DFT-PBEsol run on La2 O6 Sc1 Y1 (#1) finished: bulk modulus = 137 GPa